Computed values

GGA-PBE predicts that Nb3CrP3 (No. 63) has a formation energy per atom of -0.77 eV atom⁻¹.

MACE-MPA-0 (machine-learned potential) gives CuAlTe2 (No. 156) a frequency of the lowest Γ-point optical mode (negative values denote imaginary frequencies) of 39.99 cm-1.

MACE-MPA-0 (machine-learned potential) gives GaAl3N4 (No. 6) a V/N of 10.9 A^3/atom.

GGA-PBE gives Ni9Pt2Pd (P4/mmm) a density of 11.66 g/cc, a mean nearest-neighbor separation of 2.579 angstrom, a length of lattice vector a of 3.651 angstrom, a c of 10.95 angstrom and a ⟨d⟩ from the Ni site to its 12 NNs of 2.582 angstrom.